Relaxed structures from a DFT study of atomic Cu adsorbed on Al/Cu-terminated η2-CuAl(001) (axes b < c < a)

They can include metastable forms and reference structures, such as a clean host or a free molecule. Learned potentials proposed many of the starting structures, and made any amorphous part.

A slab (Al60Cu56), relaxed in rev-vdW-DF2 with the first 80 atoms held:
116
Lattice="11.861 0 0 -5.7262 10.3872 0 0 0 25" pbc="T T F"
Al 3.222 1.439 6
Cu 5.719 1.651 6.026
Al -0.295 3.516 6
Cu 2.202 3.728 6.026
Al 8.048 5.594 6
Cu -1.315 5.806 6.026
Al 4.531 7.671 6
Cu 7.028 7.883 6.026
Al 1.013 9.749 6
Cu 3.511 9.961 6.026
Al 8.217 1.863 6.053
Al 4.699 3.94 6.053
Al 1.182 6.018 6.053
Al -2.335 8.095 6.053
Al 6.008 10.173 6.053
Cu 1.074 1.818 7.314
Cu 9.417 3.895 7.314
Cu 5.9 5.973 7.314
Cu 2.382 8.05 7.314
Cu -1.135 10.128 7.314
Cu 10.333 1.429 7.399
Cu 6.815 3.507 7.399
Cu 3.298 5.584 7.399
Cu -0.219 7.662 7.399
Cu -3.737 9.739 7.399
Al 5.745 1.694 8.638
Al 2.228 3.772 8.638
Al -1.29 5.849 8.638
Al 7.054 7.926 8.638
Al 3.536 10.004 8.638
Al 2.954 0.985 8.86
Al -0.563 3.063 8.86
Al 7.78 5.14 8.86
Al 4.263 7.217 8.86
Al 0.745 9.295 8.86
Al 0.163 0.276 9.083
Al 8.507 2.353 9.083
Al 4.989 4.431 9.083
Al 1.472 6.508 9.083
Al -2.046 8.586 9.083
Cu 7.436 0.541 10.321
Cu 3.919 2.618 10.321
Cu 0.401 4.696 10.321
Cu -3.116 6.773 10.321
Cu 5.227 8.851 10.321
Cu 4.834 0.152 10.406
Cu 1.317 2.229 10.406
Cu -2.201 4.307 10.406
Cu 6.143 6.384 10.406
Cu 2.625 8.462 10.406
Al 9.552 0.107 11.668
Cu 0.189 0.319 11.694
Al 2.686 0.531 11.72
Al 6.035 2.185 11.668
Cu 8.532 2.397 11.694
Al -0.832 2.608 11.72
Al 2.517 4.262 11.668
Cu 5.015 4.474 11.694
Al 7.512 4.686 11.72
Al -1 6.34 11.668
Cu 1.497 6.551 11.694
Al 3.995 6.763 11.72
Al -4.518 8.417 11.668
Cu -2.02 8.629 11.694
Al 0.477 8.841 11.72
Cu 7.404 0.486 12.982
Cu 3.886 2.564 12.982
Cu 0.369 4.641 12.982
Cu -3.148 6.718 12.982
Cu 5.195 8.796 12.982
Cu 4.802 0.097 13.067
Cu 1.284 2.175 13.067
Cu -2.233 4.252 13.067
Cu 6.111 6.33 13.067
Cu 2.593 8.407 13.067
Al 0.214 0.362 14.305
Al 8.557 2.44 14.305
Al 5.04 4.517 14.305
Al 1.523 6.595 14.305
Al -1.995 8.672 14.305
Al 5.788 1.768 14.526
Al 2.268 3.835 14.534
Al 3.572 10.07 14.534
Al -1.238 5.872 14.568
Al 7.048 7.983 14.568
Al -0.52 3.093 14.745
Al 4.269 7.27 14.745
Al 3.003 1.032 14.761
Al 7.798 5.171 14.757
Al 0.762 9.361 14.761
Cu -2.898 7.143 15.967
Cu 10.248 1.293 16.072
Cu 6.735 3.37 16.086
Cu 3.219 5.444 16.072
Cu -0.327 7.551 16.056
Cu -3.782 9.592 16.056
Cu 7.69 0.982 16.178
Cu 4.182 3.054 16.178
Cu 0.663 5.145 16.19
Cu 5.494 9.297 16.19
Al 0.594 0.988 17.108
Al 8.943 3.095 17.117
Al 5.428 5.172 17.117
Al 1.887 7.23 17.109
Cu -0.464 3.223 17.244
Cu 4.355 7.382 17.244
Cu 3.047 1.125 17.26
Al 5.488 1.259 17.274
Al 2.009 3.383 17.31
Cu 7.876 5.303 17.298
Cu 0.822 9.444 17.26
Al 3.301 9.625 17.31
Al -1.456 5.503 17.453
Al 6.83 7.614 17.453
Al -1.69 9.189 17.453
Cu -2.822 7.272 18.467

A slab (Al60Cu56), relaxed in rev-vdW-DF2 with the first 80 atoms held:
116
Lattice="11.861 0 0 -5.7262 10.3872 0 0 0 25" pbc="T T F"
Al 3.222 1.439 6
Cu 5.719 1.651 6.026
Al -0.295 3.516 6
Cu 2.202 3.728 6.026
Al 8.048 5.594 6
Cu -1.315 5.806 6.026
Al 4.531 7.671 6
Cu 7.028 7.883 6.026
Al 1.013 9.749 6
Cu 3.511 9.961 6.026
Al 8.217 1.863 6.053
Al 4.699 3.94 6.053
Al 1.182 6.018 6.053
Al -2.335 8.095 6.053
Al 6.008 10.173 6.053
Cu 1.074 1.818 7.314
Cu 9.417 3.895 7.314
Cu 5.9 5.973 7.314
Cu 2.382 8.05 7.314
Cu -1.135 10.128 7.314
Cu 10.333 1.429 7.399
Cu 6.815 3.507 7.399
Cu 3.298 5.584 7.399
Cu -0.219 7.662 7.399
Cu -3.737 9.739 7.399
Al 5.745 1.694 8.638
Al 2.228 3.772 8.638
Al -1.29 5.849 8.638
Al 7.054 7.926 8.638
Al 3.536 10.004 8.638
Al 2.954 0.985 8.86
Al -0.563 3.063 8.86
Al 7.78 5.14 8.86
Al 4.263 7.217 8.86
Al 0.745 9.295 8.86
Al 0.163 0.276 9.083
Al 8.507 2.353 9.083
Al 4.989 4.431 9.083
Al 1.472 6.508 9.083
Al -2.046 8.586 9.083
Cu 7.436 0.541 10.321
Cu 3.919 2.618 10.321
Cu 0.401 4.696 10.321
Cu -3.116 6.773 10.321
Cu 5.227 8.851 10.321
Cu 4.834 0.152 10.406
Cu 1.317 2.229 10.406
Cu -2.201 4.307 10.406
Cu 6.143 6.384 10.406
Cu 2.625 8.462 10.406
Al 9.552 0.107 11.668
Cu 0.189 0.319 11.694
Al 2.686 0.531 11.72
Al 6.035 2.185 11.668
Cu 8.532 2.397 11.694
Al -0.832 2.608 11.72
Al 2.517 4.262 11.668
Cu 5.015 4.474 11.694
Al 7.512 4.686 11.72
Al -1 6.34 11.668
Cu 1.497 6.551 11.694
Al 3.995 6.763 11.72
Al -4.518 8.417 11.668
Cu -2.02 8.629 11.694
Al 0.477 8.841 11.72
Cu 7.404 0.486 12.982
Cu 3.886 2.564 12.982
Cu 0.369 4.641 12.982
Cu -3.148 6.718 12.982
Cu 5.195 8.796 12.982
Cu 4.802 0.097 13.067
Cu 1.284 2.175 13.067
Cu -2.233 4.252 13.067
Cu 6.111 6.33 13.067
Cu 2.593 8.407 13.067
Al 0.214 0.362 14.305
Al 8.557 2.44 14.305
Al 5.04 4.517 14.305
Al 1.523 6.595 14.305
Al -1.995 8.672 14.305
Al 5.793 1.754 14.536
Al 2.258 3.823 14.546
Al -1.261 5.92 14.536
Al 7.104 7.978 14.527
Al 3.557 10.073 14.527
Al 4.298 7.277 14.749
Al 2.985 1.054 14.8
Al -0.518 3.123 14.8
Al 7.809 5.188 14.757
Al 0.773 9.343 14.757
Cu 10.257 1.294 16.047
Cu 3.234 5.475 16.032
Cu -3.819 9.607 16.047
Cu 4.177 3.043 16.147
Cu 6.736 3.366 16.09
Cu 0.648 5.127 16.147
Cu -0.305 7.524 16.09
Cu 5.456 9.238 16.104
Cu 7.702 0.993 16.208
Cu -2.849 7.225 16.208
Al 8.967 3.072 17.127
Al 5.413 5.145 17.131
Al 1.892 7.225 17.131
Al -1.638 9.336 17.127
Al 0.453 0.768 17.254
Cu 2.976 1.184 17.348
Al 5.495 1.324 17.326
Cu -0.4 3.178 17.348
Cu 7.887 5.296 17.258
Al -1.494 5.451 17.326
Cu 4.353 7.37 17.272
Al 6.825 7.547 17.307
Cu 0.83 9.464 17.258
Al 3.314 9.62 17.307
Al 2.15 3.64 17.398
Cu 1.27 2.15 18.982
